First-principles data

BaAl5 (P6/mmm), (11-21) surface
functional: PBEsol
surface energy: 0.85 J/m2

Se1 Te3 Zn4 (210) surface (P-43m, cubic)
functional: r2SCAN
surface energy: 0.56 J/m2